First-principles data

| Compound | Symmetry | Case | Functional | Remark | γ_surf [J/m2] |
|---|---|---|---|---|---|
| Ge1 Pd2 Si1(110) surface | P4mm, No. 99 | 9.6 Å film | HISS | doubtful: it includes the strain energy of another functional's geometry | 0.74 |
| Mg3N2 | P63/mmc | (10-10) surface, 9.0 Å film | vdW-DF-cx | doubtful: it includes the strain energy of another functional's geometry | 1.49 |
| Pb2SeTe | I41/amd | (001) surface, 9.4 Å film | DFT (LDA) | doubtful: it includes the strain energy of another functional's geometry | 0.35 |
| Ta4MoCr | P4/mmm | (110) surface, 6.7 Å film | HSE03 | doubtful: it includes the strain energy of another functional's geometry | 2.88 |